DFT results

crystal	space group	case	theory	remark	adsorption energy per F atom (against ½ F2, negative if bound, without zero-point energy) [eV]
MoSi2 (molybdenum disilicide)	#139	freestanding 1.19-nm-thick (101)-oriented thin film, atomic layers: 12, termination: Si on Mo (both surfaces), as-cut outer layer spacing: 0.99 Å, adsorbate: F (ordered, top surface), coverage: 7.4 atoms/nm²	RPBE on rescaled r2SCAN geometries	not checked against measurements	-3.73